PBEsol gives Al2In4Ca3 [C2/m, no. 12] a mean distance from the In site to its first shell of neighbours of 2.892 Å.

r2SCAN predicts that In3BNAs3 [Cm] (remark: doubtful: the result may have an error that comes from the set-up or the analysis) has a mean distance from the In site to its first shell of neighbours of 2.482 Å.

r2SCAN predicts that Sc2Au2In3 [C2/m] has a mean distance from the In site to its first shell of neighbours of 3.017 Å.

rev-vdW-DF2 gives In3ScSe4Te2 [Cm, no. 8] a mean distance from the In site to its first shell of neighbours of 2.956 Å.

r2SCAN gives In4Au3ZnMg2Sr2 [Cm, no. 8] a mean distance from the In site to its first shell of neighbours of 2.867 Å.